hexagonal YPtGe [P-6m2] by r²SCAN => field gradient Vzz (Pt) 44.3 ×10²¹ V/m², field gradient's asymmetry (Pt) 0.00
D022 VPd3 [I4/mmm] by r²SCAN => rms displacement along one axis at 0 K (V) 0.044 Å, rms displacement along one axis at 0 K (Pd) 0.036 Å
monoclinic BaPtAuSb2 [P2_1/m] by r2SCAN+rVV10 => field gradient Vzz (Au) -7.11 ×10²¹ V/m², field gradient's asymmetry (Au) 0.04, quadrupole coupling size (Au) 94.1 MHz, highest NQR line (Au) 47.1 MHz
tetragonal Ca2IrZn7 [P-4m2] by r²SCAN => field gradient Vzz (Ir) -5.06 ×10²¹ V/m², field gradient's asymmetry (Ir) 0.00, quadrupole coupling size (Ir) 99.9 MHz, highest NQR line (Ir) 50.0 MHz